{"formula": "amorphous InGaZnO₄ with a low mass density of 5.24 g cm⁻³", "case": "Ga atom (neighbours O at 1.81, 1.81, 1.86 and 1.88 Å; nearest metal Zn at 2.79 Å; 2.4 Å from the defect) at interstitial H (charge +1; as a hydroxyl; nearest metals Ga at 2.4 Å, In at 2.6 Å, Zn at 2.7 Å, Ga at 2.9 Å and Zn at 3.4 Å)", "xc": "HSE06 ΔSCF on r2SCAN geometries", "remark": "not checked against measurements; a learned potential made the glass; without the cell's charged background, about 0.2 eV higher per unit of positive charge", "Ga 2p chemical shift in binding energy, referenced to the average of all Ga sites in the defect-free film [eV]": 0.47}
{"formula": "CuAu-I ordered InGaAs2", "sg": "P-4m2", "case": "Ir on Ga's site, In and Ga in alternate (001) planes (the real alloy is mostly random), charge +2, atom: Ga with 4 As at 2.46 to 2.56 Å, 4.2 Å from the defect", "xc": "HSE06 ΔSCF on r2SCAN geometries", "remark": "such values missed their lab check, which had only other elements; one k-point can split like atoms by about 0.3 eV", "Ga 2p core-level shift relative to the perfect crystal [eV]": 0.35}
{"formula": "amorphous Ga-Zn oxide (Ga:Zn = 1:1)", "case": "Ga atom (with a share of the trapped electrons; neighbours O at 1.84, 1.91 and 2.04 Å; nearest metal Zn at 2.41 Å; 4.08 Å from the defect) at interstitial H (charge -1; as a hydroxyl; nearest metals Zn at 2.2 Å, Ga at 2.5 Å, Zn at 2.5 Å, Zn at 2.7 Å and Ga at 3.0 Å)", "xc": "r2SCAN ΔSCF", "remark": "not checked against measurements; a learned potential made the glass; metals trap two of the electrons; without the cell's charged background, about 0.2 eV higher per unit of positive charge", "Ga 2p chemical shift in binding energy, referenced to the average of all Ga sites in the defect-free film [eV]": -1.06}
{"formula": "a-InGaZnO (In:Ga:Zn = 2:1:2)", "case": "metal with a share of the trapped electrons at interstitial H (charge -1; with two electrons trapped on metals)", "xc": "r2SCAN ΔSCF", "remark": "not checked against measurements; a learned potential made the glass; without the cell's charged background, about 0.2 eV higher per unit of positive charge; some sites may ionize in a larger cell; most sites include a lasting rearrangement of the glass; most sites are probably less stable than at charge +1", "mean Ga 2p core-level binding-energy shift over 4 Ga sites (relative to the Ga mean in the defect-free film) [eV]": -0.36, "lower end of the range of Ga 2p binding-energy shifts ΔE_b at 4 Ga sites (zero at the Ga mean of the film without defects) [eV]": -0.74, "highest Ga 2p core-level shift among 4 Ga sites, relative to the mean Ga 2p binding energy of the defect-free film [eV]": -0.15}
{"formula": "a-InGaZnO (In:Ga:Zn = 3:1:1)", "case": "Ga atom (with a share of the trapped electrons; neighbours O at 1.91, 1.91 and 2.01 Å; nearest metal In at 2.86 Å; 1.44 Å from the defect) at an O vacancy with one H 2.9 Å away (charge -1; as H on metal; the missing O was bonded to 2 In, 1 Ga and 1 Zn; the metals nearest to the vacant site are Ga at 1.4 Å, In at 2.0 Å, In at 2.2 Å, Zn at 2.4 Å and Ga at 3.2 Å)", "xc": "HSE06 ΔSCF on r2SCAN geometries", "remark": "not checked against measurements; a learned potential made the glass; the structure isn't a minimum in HSE06; it may ionize in a larger cell; metals trap two of the electrons, and in HSE06 such forms are almost never as stable as charge +1; without the cell's charged background, about 0.2 eV higher per unit of positive charge", "Ga 2p chemical shift in binding energy, referenced to the average of all Ga sites in the defect-free film [eV]": -0.58}
{"formula": "amorphous In-Ga oxide (In:Ga = 1:2)", "case": "Ga atom (neighbours O at 1.87, 1.92, 1.98 and 2.13 Å; H at 1.63 Å; nearest metal Ga at 3.11 Å; 1.63 Å from the defect) at interstitial H (charge -1; as H on metal; nearest metals Ga at 1.6 Å, Ga at 2.0 Å, Ga at 2.9 Å, Ga at 3.0 Å and In at 3.1 Å)", "xc": "LAK ΔSCF on r2SCAN geometries", "remark": "not checked against measurements; a learned potential made the glass; usually not the lowest form at this charge; without the cell's charged background, about 0.2 eV higher per unit of positive charge", "Ga 2p chemical shift in binding energy, referenced to the average of all Ga sites in the defect-free film [eV]": -0.43}
{"formula": "wurtzite GaN", "sg": "P63mc", "case": "Li on Ga's site next to O on N's site, charge -1, atom: Ga with 3 N at 1.92 to 1.93 Å and 1 O at 1.95 Å, 2.0 Å from the defect", "xc": "r2SCAN ΔSCF", "remark": "such values missed their lab check, which had only other elements", "Ga 2p core-level shift relative to the perfect crystal [eV]": 0.07, "initial-state term of ΔE_B(Ga 2p) (defective minus perfect crystal) [eV]": -0.03, "final-state relaxation contribution to the Ga 2p BE shift from the perfect-lattice value [eV]": 0.10}
{"formula": "Al₂O₃/As-terminated In₀.₅Ga₀.₅As(001)", "case": "Ga atom (bonded to 1 O at 1.82 Å and 3 As at 2.50 to 2.61 Å; bonded to the added O; 2.5 Å into the In0.5Ga0.5As from the interface) at an As dangling bond (backed by one As, one Ga and one In) with O in place of the As (charge -2; 1.6 Å into the In0.5Ga0.5As from the interface) in a stack", "xc": "r2SCAN ΔSCF on HSE06 geometries", "remark": "atoms' shifts narrowly missed their lab check; one small model of the interface; the alloy is an ordered stand-in; includes a wider rearrangement of the stack", "Ga 2p CLS vs. the mean BE in the defect-free In₀.₅Ga₀.₅As interior [eV]": -0.75}
{"formula": "monoclinic Ga₂O₃", "case": "S(O)-Gaᵢ pair, charge +3, on the Ga site with 4 O at 1.84 to 1.87 Å and the O site with 3 Ga at 1.84 to 1.94 Å, atom: Ga with 4 O at 1.75 to 1.90 Å and 1 Ga at 2.60 Å, part of the defect", "xc": "r2SCAN ΔSCF", "remark": "such values missed their lab check, which had only other elements", "Ga 2p BE shift referenced to the mean over Ga sites in the pristine host [eV]": 1.72, "initial-state Ga 2p binding-energy shift with respect to the Ga site average in the pristine crystal [eV]": 1.88, "final-state term of the Ga 2p CLS (referenced to the mean of all Ga sites in the defect-free bulk) [eV]": -0.16}
{"formula": "amorphous gallium-zinc oxide (1:2 Ga:Zn)", "case": "Ga atom (with a share of the trapped electrons; neighbours O at 1.89, 1.90 and 1.97 Å; nearest metal Zn at 2.47 Å; 3.17 Å from the defect) at interstitial H (charge -1; as a hydroxyl; nearest metals Zn at 2.5 Å, Ga at 2.5 Å, Zn at 2.6 Å, Zn at 2.7 Å and Zn at 3.0 Å)", "xc": "r2SCAN ΔSCF", "remark": "not checked against measurements; a learned potential made the glass; metals trap two of the electrons, and in HSE06 such forms are almost never as stable as charge +1; includes a lasting rearrangement of the glass; without the cell's charged background, about 0.2 eV higher per unit of positive charge", "Ga 2p chemical shift in binding energy, referenced to the average of all Ga sites in the defect-free film [eV]": -0.71}
{"formula": "amorphous Ga-Zn oxide (Ga:Zn = 2:1)", "case": "nearest metal to an H on metal at an O vacancy holding two H (charge +2)", "xc": "r2SCAN ΔSCF", "remark": "not checked against measurements; a learned potential made the glass; without the cell's charged background, about 0.2 eV higher per unit of positive charge; most sites include a lasting rearrangement of the glass", "mean Ga 2p core-level binding-energy shift over 7 Ga sites (relative to the Ga mean in the defect-free film) [eV]": 0.27, "lower end of the range of Ga 2p binding-energy shifts ΔE_b at 7 Ga sites (zero at the Ga mean of the film without defects) [eV]": -0.08, "highest Ga 2p core-level shift among 7 Ga sites, relative to the mean Ga 2p binding energy of the defect-free film [eV]": 0.73, "Ga 2p XPS binding energy shift from the gallium average of the defect-free film, mean of the 4 sites coordinated to 3 O and 1 H [eV]": 0.18, "Ga 2p XPS binding energy shift from the gallium average of the defect-free film, mean of the 3 sites coordinated to 4 O and 1 H [eV]": 0.40}
{"formula": "amorphous In-Ga oxide (In:Ga = 1:5)", "case": "Ga atom (with a share of the trapped electrons; neighbours O at 1.86, 1.89 and 1.91 Å; nearest metal Ga at 2.38 Å; 1.63 Å from the defect) at an O vacancy holding one H (charge -1; as H on metal; the missing O was bonded to 1 In and 2 Ga; nearest metals Ga at 1.4 Å, Ga at 1.6 Å, In at 2.4 Å, Ga at 2.8 Å and Ga at 3.4 Å)", "xc": "HSE06 ΔSCF on r2SCAN geometries", "remark": "not checked against measurements; a learned potential made the glass; metals trap two of the electrons, and in HSE06 such forms are almost never as stable as charge +1; without the cell's charged background, about 0.2 eV higher per unit of positive charge", "Ga 2p chemical shift in binding energy, referenced to the average of all Ga sites in the defect-free film [eV]": -0.66}
{"formula": "GaSb-I", "case": "Ga(Sb)-Te(Sb) pair, charge -1, atom: Ga with 4 Ga at 2.42 to 2.43 Å, part of the defect", "xc": "HSE06 ΔSCF on r2SCAN geometries", "remark": "such values missed their lab check, which had only other elements; one k-point can split like atoms by about 0.3 eV", "Ga 2p core-level shift relative to the perfect crystal [eV]": -1.50}
{"formula": "Al₂O₃/Ga-terminated GaAs(001)", "case": "Ga atom (bonded to 1 O at 1.85 Å and 2 As at 2.35 to 2.40 Å; 0.0 Å from the defect's centre; 1.1 Å into the GaAs from the interface) at a Ga dangling bond (backed by two As and one O) (charge +1; 1.1 Å into the GaAs from the interface) in a stack", "xc": "r2SCAN ΔSCF on HSE06 geometries", "remark": "atoms' shifts narrowly missed their lab check; one small model of the interface", "Ga 2p BE shift vs. the same atom without the defect [eV]": 0.98}
{"formula": "a-InGaZnO (In:Ga:Zn = 1:1:4)", "case": "Ga atom (with a share of the trapped electrons; neighbours O at 1.91, 1.93 and 1.95 Å; nearest metal Zn at 2.52 Å; 2.56 Å from the defect) at interstitial H (charge -1; as a hydroxyl; nearest metals Zn at 2.4 Å, Ga at 2.6 Å, Zn at 2.6 Å, Ga at 2.7 Å and Zn at 2.8 Å)", "xc": "HSE06 ΔSCF on r2SCAN geometries", "remark": "not checked against measurements; a learned potential made the glass; the structure isn't a minimum in HSE06; it may ionize in a larger cell; metals trap two of the electrons, and in HSE06 such forms are almost never as stable as charge +1; includes a lasting rearrangement of the glass; without the cell's charged background, about 0.2 eV higher per unit of positive charge", "Ga 2p chemical shift in binding energy, referenced to the average of all Ga sites in the defect-free film [eV]": -0.83}
{"formula": "a-InGaZnO (In:Ga:Zn = 1:4:1)", "case": "Ga atom (neighbours O at 1.88, 1.89 and 1.93 Å; H at 1.53 Å; nearest metal Ga at 2.87 Å; 1.53 Å from the defect) at an O vacancy holding one H (charge -1; as H on metal; the missing O was bonded to 3 Ga; nearest metals Ga at 1.7 Å, Ga at 1.7 Å, Ga at 1.7 Å, Ga at 3.5 Å and Ga at 3.7 Å)", "xc": "r2SCAN ΔSCF", "remark": "not checked against measurements; a learned potential made the glass; metals trap two of the electrons, and in HSE06 such forms are almost never as stable as charge +1; without the cell's charged background, about 0.2 eV higher per unit of positive charge", "Ga 2p chemical shift in binding energy, referenced to the average of all Ga sites in the defect-free film [eV]": -0.67}